{"formula": "CdMgS₂", "sg": "No. 115", "xc": "r2SCAN+SOC", "r²SCAN energy gap with spin-orbit interaction [eV]": 2.46}
{"formula": "BaCu2", "sg": "P6/mmm", "xc": "r²SCAN", "electric field gradient (EFG) Vzz at barium nuclei [×10²¹ V/m²]": -6.93, "EFG asymmetry parameter η at the Ba site": 0.00, "abs(CQ) for Ba [MHz]": 39.5, "maximum barium nuclear quadrupole resonance (NQR) frequency [MHz]": 19.8, "electric field gradient (EFG) Vzz at copper nuclei [×10²¹ V/m²]": 4.87, "EFG asymmetry parameter η at the Cu site": 0.00}
{"formula": "Na5CoO4", "sg": "Pbca", "xc": "r2SCAN+U", "total magnetic moment per atom [μB per atom]": 0.00}
{"formula": "BiGaIn₅", "sg": "No. 123", "xc": "r²SCAN", "electron occupation of the 5s subshell per indium atom": 1.3, "EF-referenced center of mass of the occupied In 5s partial DOS [eV]": -4.66, "electron occupation of the 5p subshell per indium atom": 1.7, "EF-referenced center of mass of the occupied In 5p partial DOS [eV]": -3.57, "electron occupation of the 4s subshell per gallium atom": 1.2, "EF-referenced center of mass of the occupied Ga 4s partial DOS [eV]": -5.98}
{"formula": "Au₃Ca₆Ge₅", "sg": "No. 8", "xc": "r²SCAN", "remark": "metallic, and in good metals electrons carry most of the heat", "B/G ratio": 1.70, "compressional wave velocity [km s⁻¹]": 4.19, "shear-wave speed cs [km s⁻¹]": 2.41, "average sound velocity [km s⁻¹]": 2.68, "θD [K]": 278, "κph,min [W/mK]": 0.61}
{"formula": "Cu₆F₁₂Rh", "sg": "No. 148", "xc": "r²SCAN", "volume per atom [Å3/atom]": 11.7}
{"formula": "PS₅Zr₄", "sg": "No. 12", "xc": "r²SCAN", "K0 [GPa]": 76}
{"formula": "ClH₂HgN", "sg": "No. 51", "xc": "r2SCAN+rVV10", "K0 [GPa]": 38}